| crystal | space group | functional | remark | result | measured |
|---|---|---|---|---|---|
| aluminium arsenide | - | r²SCAN+rVV10 | - | E_f -0.61 eV per atom | formation enthalpy = -0.6027 eV/atom (298.15 K) |
| Bi2TeO6(010)/SrO2(001) | - | r²SCAN+rVV10 with HSE06 band edges | - | valence band offset (Bi2TeO6 relative to SrO2) -0.144 eV; conduction band offset (Bi2TeO6 relative to SrO2) -1.88 eV | - |
| vertical PtTeSe/PdSe2 heterostructure of monolayers | - | r²SCAN+rVV10 with HSE06 band edges | this method failed a lab check: barrier for holes | valence band offset (PdSe2 relative to PtTeSe) -0.418 eV | - |
| Zr3Pd4Bi4 | I-42m | r²SCAN | - | E_f -0.60 eV per atom | - |
| Ca3WO6(001) on a cubic C(100) substrate | - | r²SCAN+rVV10 | - | minimum interfacial distance 1.25 Å | - |
| AlF5Li2 | Cmcm | G₀W₀@r²SCAN | - | calculated Eg^dir (G0W0+SOC) 13.23 eV; calculated direct QP gap minus fundamental QP gap (G_0W_0, SOC included) 0.00 eV | - |
| Ho2O2Se(0001)/BeO(11-20) | - | r²SCAN+rVV10 with HSE06 band edges | 4f levels left out | valence band offset (Ho2O2Se relative to BeO) 2.74 eV; conduction band offset (Ho2O2Se relative to BeO) -3.89 eV | - |
| F-43m BeS(110) on F-43m CdS(110) | - | r²SCAN+rVV10 with HSE06 band edges | - | valence band offset (BeS relative to CdS) -0.0367 eV; conduction band offset (BeS relative to CdS) 1.93 eV | - |
| Sn(101) on a Pd2Ge(10-10) substrate, fit 2 | - | r²SCAN+rVV10 | - | work of separation W_sep 2.09 J/m^2; minimum interfacial distance 2.65 Å; contact potential -0.467 eV | - |
| Ag(111) on a CaMoO4(101) substrate | - | r²SCAN+rVV10 | this method failed a lab check: work of separation | work of separation W_sep 0.575 J/m^2 | - |
| TiSi in contact with CdTe(001) | - | r²SCAN with HSE06 band edges | this method failed a lab check: a barrier's change between two contacts on one III–V crystal; this method failed a lab check: a barrier's change between two nitrides or other such compounds on Si or Ge | electron barrier height 0.656 eV; hole barrier height 0.587 eV | - |
| InAlN (In content 31.25%)/InAlN (In content 12.5%) interface on GaN(10−10) | - | HSE06 with spin–orbit coupling | - | conduction band offset (In0.125Al0.875N relative to In0.3125Al0.6875N) 0.699 eV; calculated band gap of In0.3125Al0.6875N 3.02 eV; calculated band gap of In0.125Al0.875N 4.14 eV | - |
| NiAl(110) on a FeNi3(110) substrate | - | r²SCAN+rVV10 | - | work of separation W_sep 3.76 J/m^2; minimum interfacial distance 2.31 Å; contact potential 0.489 eV | - |
| La3TaO7(110)/Ge(111) | - | r²SCAN+rVV10 with HSE06 band edges | - | valence band offset (La3TaO7 relative to Ge) -2.40 eV; conduction band offset (La3TaO7 relative to Ge) 1.86 eV | - |
| Pm-3m TiIr3(110) on Pnma LaRhO3(100) | - | r²SCAN+rVV10 | - | minimum interfacial distance 1.81 Å; interface dipole potential -0.211 eV | - |
| IrGe in contact with In2AsP(001) | - | r²SCAN with HSE06 band edges | this method failed a lab check: a barrier's change between two contacts on one III–V crystal; this method failed a lab check: a barrier's change between two nitrides or other such compounds on Si or Ge | electron barrier height 0.211 eV; hole barrier height 0.540 eV | - |
| NdPt2(100) on a Cu(100) substrate, fit 2 | - | r²SCAN+rVV10 | - | work of separation W_sep 2.86 J/m^2; minimum interfacial distance 2.48 Å; contact potential -0.221 eV | - |
| TiN(100)/Zn2SnO4(001) [spinel (100)] | - | r²SCAN+rVV10 with HSE06 band edges | this method failed a lab check: a barrier's change between two metals on one substrate | electron barrier height -0.187 eV; hole barrier height 3.00 eV | - |
| Al on AlP(001) | - | r²SCAN | - | interfacial energy per unit area (γ_int) 1.08 J/m^2 | - |
| vertical PtSTe/WTe2 heterostructure of monolayers | - | r²SCAN+rVV10 with HSE06 band edges | - | conduction band offset (PtSTe relative to WTe2) -0.149 eV | - |
| amorphous Sc0.9Sr0.1O1.45 on 4H-SiC | - | r²SCAN with hybrid band edges | a learned potential made the glass | valence band offset (4H-SiC relative to Sc0.9Sr0.1O1.45) 2.19 eV | - |
| Ga in contact with InAlP2(110) | - | r²SCAN | - | interfacial energy per unit area (γ_int) 0.458 J/m^2 | - |
| La2O4Zn | Pnma | r²SCAN | - | work of adhesion at the interface with Ag(111) calculated with the r2SCAN functional 0.40 J/m^2; interfacial energy with Ag(111) (r2SCAN) 1.21 J/m^2; Wad/W_coh with Ag(111) (r2SCAN) 0.22 | - |
| PtCoO2(01-12) on a ThOTe(001) substrate | - | r²SCAN+rVV10 | - | minimum interfacial distance 2.71 Å; interface dipole potential 0.287 eV | - |